Computed values

formula & system & theory & remark & minimum Ir–Ir bond length [Å] & longest Ir–Ir bond length [Å] & surface–adsorbate Ir–Zr bond length [Å] \\
\hline
clean Ir(111) & surface Ir atom (bonded to 9 Ir, and to Zr of the adsorbate; 0.1 Å above the adsorbate-free surface's top heavy atom) beside reacted ZrCp(NMe2)3 (split into C9H17N2Zr (on Ir) and C2H6N (on Ir)), 0.98 nm⁻² coverage & r2SCAN+rVV10 & other products may be lower & 2.66 & 2.84 & 2.70 \\